Q: What does PBEsol on HSE06 geometries give for C on N's site next to a vacancy of B in h-BN (P63/mmc) (at the measured lattice, charge -1, spin 1/2, about C1 symmetry, nucleus: B with 2 N at 1.44 to 1.55 Å and 1 C at 1.69 Å, 1.69 Å from the atom with the most spin) (remark: a lower, rearranged state exists)?
A: The isotropic component of the boron-11 hyperfine interaction is -16.9 MHz, the axial part b of the boron-11 hyperfine tensor (where A∥ = a + 2b) is 2.36 MHz, the e²qQ/h for ¹¹B is 3.10 MHz and the Voronoi atomic spin population ρ is 0.051 electrons.